Simulation summary

Calculations on the reaction Ta((CH3)3CN)(CH3NCH2)(N(CH3)2)2* → Ta((CH3)3CN)(N(CH3)2)2* + CH3NCH2* on N-terminated ε-TaN(10-11) with rev-vdW-DF2 yield a Ta-N bond length in the transition state (breaking bond) of 2.80 angstrom, a TS imaginary mode frequency with a frozen slab (absolute value) of 138 cm^-1, a Bader charge on the adsorbate in the transition state (net) of -0.44 e and a ZPE difference between transition state and initial state of -0.02 eV.